Calculated properties

DFT (r2SCAN) gives an O atom (bonded to 2 In and 2 Zn; 3.92 Å from the defect) at interstitial H (charge +1; as a hydroxyl; nearest metals Zn at 2.2 Å, Zn at 2.5 Å, In at 2.6 Å, In at 2.7 Å and Ga at 2.9 Å) in amorphous mixed oxide of indium, gallium and zinc in the atomic proportions 5:1:6 (remark: such values missed their lab check; a learned potential made the glass) a ¹⁷O C_Q of -2.09 MHz and a quadrupole asymmetry parameter η of 0.87.

r2SCAN on r2SCAN+rVV10 geometries predicts that a surface N atom (bonded to H and 2 Si; 0.3 Å below the adsorbate-free surface's top heavy atom) beside reacted HF (split into F (on Si) and H (on N)) on clean β-Si3N4(0001) surface (coverage 0.67 per nm²) (remark: the surface is metastable, as it has a lower form; other products may be lower) has a Q_Bader of N (ground state) of -1.97 e and a q_Bader(N) with the core hole (hole charge included) of -1.55 e.

HSE06-D3(BJ)//r2SCAN+rVV10 gives the reaction Si2H6(g) → Si2H5* + H* (dissociative adsorption; Si2H5 goes to the Si atom and H to the As atom) at the two atoms of one dimer (bare Si and bare As) on clean Si(001)-2×1 (2.36 nm² cell) (remark: not checked against measurements; its electronic state is in doubt) an adsorption energy prior to reaction, negative for binding of -0.85 eV and an energy of the product relative to the separated reactants of -1.42 eV.

harmonic transition-state theory on optB88-vdW//rev-vdW-DF2 gives the fragmentation of surface-bound CHOH into CH and OH adsorbates on NiSi(010) (Ni and Si in the terminating layer, unit cell edges b < a < c) (remark: the same calculation in rev-vdW-DF2 missed its lab check on barriers) a log10(k_1/s⁻¹), forward step, T = 200 °C of 10.5, a log10(k_1/s⁻¹), forward step, T = 300 °C of 11.0, a log10(k_1/s⁻¹), forward step, T = 400 °C of 11.3 and a log10 k_b (s⁻¹ per site, unit coverages) at 300 °C of -2.6.

a collision-limit estimate on PBE0-D3(BJ) predicts that the gas-phase reaction [V(OiPr)4]2 → 2 V(OiPr)4 (remark: not checked against measurements; a ground state's spin is unsure; at the collision or kT/h limit) has an upper-limit estimate of log10(k_∞ / s⁻¹) at T = 200 °C of 13.0 and an upper-limit estimate of log10(k_∞ / s⁻¹) at T = 300 °C of 13.1.

LAK on r2SCAN geometries gives an O atom (bonded to 2 In, 1 Ga and 1 Zn; to 2 In and 1 Ga without the defect; 2.05 Å from the defect) at an O vacancy (charge 0; the missing O was bonded to 2 In and 1 Zn; nearest metals In at 1.8 Å, In at 1.9 Å, Zn at 2.0 Å, Ga at 3.0 Å and Zn at 3.4 Å) in amorphous phase of InGaZnO4 (3 K/ps quench) (remark: such values missed their lab check; a learned potential made the glass) a ¹⁷O C_Q of 2.70 MHz.

hybrid DFT (HSE06) gives model 2 of an O vacancy with added 2 H near the a-SiO2/a-InGaZnO4 interface (6.6 Å into the amorphous InGaZnO4 from interface 1) (remark: one site in one model; a nearby site is lower; a lower state of another sort isn't counted; a lower structure may be missing; the passivant doesn't stay bonded at the defect; binding against interstitial H probably comes from the glass's unlike sites, not an attraction; includes a wider rearrangement of the stack; an unsure charge correction; not checked against measurements) a BE (positive if bound) vs. 2 separate interstitial H 5.0 Å into a-InGaZnO4, E_F at the a-InGaZnO4 gap centre of 3.59 eV.

r2SCAN+rVV10 predicts that clean Co(0001) (0.84 nm² cell) has a Φ of 5.11 eV.